monoclinic Bi2AlAu3 [Pm, no. 6]
functional: r²SCAN
nearest-neighbour Au–Al distance: 2.53 Å
nearest-neighbour Au–Bi distance: 2.94 Å

cubic GaCo4Hf [F-43m, no. 216]
functional: r²SCAN
optical absorption per unit volume of a small spherical particle in water between 400 and 700 nm: 12 μm²/μm³
optical absorption per unit volume of a small spherical particle in water between 700 and 1350 nm: 3.6 μm²/μm³

orthorhombic Ag6Mg6Ca [Immm, no. 71]
functional: r²SCAN
CIE L*: 94
CIE a*: -2
colour coordinate b*: 8
C*ab: 8

monoclinic SrCu2Se2O6Cl2 [P2_1, no. 4]
functional: r2SCAN+U
volume per atom: 16.0 Å³/atom